At the GGA-PBEsol level, SnPb4HgSe6 (No. 5) (remark: doubtful: the cell and its end members may not have kept one structure) shows an energy relative to the composition-weighted average of Sn5HgSe6 and Pb5HgSe6 in their C2/m forms of 1.671 meV per atom.